Calculated properties

When nickel(221) [Fm-3m, No. 225] (unreconstructed, vicinal to (111)) is calculated with r2SCAN+rVV10 on rescaled PBEsol geometries (remark: not checked against measurements), the surface energy is 2.71 J/m2. In the lab, Ni (Fm-3m) shows a mean surface energy of 2.385 J/m² (high temperature, printed temperature unit doubtful).

When a Pca2_1 Hf0.5Zr0.5O2 (010) slab in vacuum (6 cation layers) (polar axis c, Hf and Zr in alternate planes, with 2 H2O taken up on each face per 27 Å² cell) is calculated with HSE06 on r2SCAN+rVV10 geometries (remark: the same calculation in r2SCAN+rVV10 missed its lab check), the surface energy (mean of both faces, relative to the crystal and free H2O at 0 K) is -0.06 J/m2.